When SnCuY2 in #11 is calculated with r2SCAN, the calculated band gap with spin-orbit coupling is 0.00 eV. When TlLi in #64 is calculated with r2SCAN, the calculated band gap with spin-orbit coupling is 0.00 eV. When Zr4Ni3Ir in Pmm2 is calculated with r2SCAN, the calculated band gap with spin-orbit coupling is 0.00 eV. When Au2Nb4CN in #164 is calculated with r2SCAN, the calculated band gap with spin-orbit coupling is 0.00 eV. We ran HSE06 on In2Ni8Se in #123 and found that its calculated band gap with spin-orbit coupling is 0.00 eV. We ran r2SCAN on Bi2CmO4I in #123 and found that its calculated band gap with spin-orbit coupling is 0.53 eV. When SnY4Te4 in #12 is calculated with HSE06, the calculated band gap with spin-orbit coupling is 0.00 eV. We ran HSE06 on Sn4SrNa2 in #15 and found that its calculated band gap with spin-orbit coupling is 0.00 eV.